Calculated properties

SnGeSi4O12 (C2) by PBEsol => energy of mixing from GeSi2O6 and SnSi2O6 in the C2 structure 3.836 meV/atom